DFT results

GFN1-xTB (tight binding) predicts that InGa3As4 (space group Pm-3m, No. 221) has a bulk modulus B of 82 GPa.